Calculated properties

LiAgIn2Se2S2 (C2); DFT-LDA (remark: doubtful: it includes the strain energy of another functional's geometry); enthalpy of formation -0.7 eV per atom